Simulation summary

## rhombohedral LaAlO3 (R-3c), -4.5% biaxial strain in the (0001) plane
r²SCAN+D3(BJ)-ATM results
static k value: 22.7
measured: unstrained LaAlO3 (R-3c): static permittivity = 24 (single crystal, 300 K, at 10 GHz)

## GaAl2N3 (Imm2), at 20 GPa
DFT-PBEsol results
static k value: 8.2

## Zn5S2SeTe2 (Cm)
DFT-r2SCAN results
static k value: 9.9

## CsK2F3 (P-3m1)
DFT-r2SCAN results
static k value: 6.6

## MgZnTe2 (Pmc21), -2.4% biaxial strain in the (100) plane
DFT-PBEsol results
static k value: 9.4

## Al4NP2As (Cm)
DFT-r2SCAN results
remark: doubtful
static k value: 11.7

## Li2ZnGeS4 (I-42m)
DFT-PBEsol results
static k value: 7.9

## PbNb2O6 (C2/m)
DFT-PBEsol results
static k value: 27.7
measured: PbNb2O6 (Amm2): static permittivity = 225 (poled ceramic)

## ferroelectric LiTaO3, ε_biax = +1.6% in the (10-10) plane, all other strains zero
DFT-PBEsol results
static k value: 42.3
measured: unstrained LiTaO3 (R3c): static permittivity = 45 (single crystal)

## ordered Si0.5Ge0.5 (P21), uniaxial strain ε = -2% along [100]
DFT-r2SCAN results
static k value: 21.6

## RbNaAuSb (Ama2)
r²SCAN+D4 results
remark: doubtful
static k value: 15.0

## wurtsalt ZnZrN2
DFT-PBEsol results
static k value: 35.7

## LaScIn2O6 (R-3), +1.6% uniaxial strain along [11-20], other dimensions held
DFT-r2SCAN results
static k value: 16.1

## MgLi2SiTe4 (I-42m), uniaxial strain ε = -1% along [100]
DFT-r2SCAN results
static k value: 7.7

## Li2GaO2F (P-3m1)
DFT-PBEsol results
static k value: 13.7

## wurtzite BeO
DFT-PBEsol results
static k value: 7.1
measured: static permittivity = 6.7 (ceramic)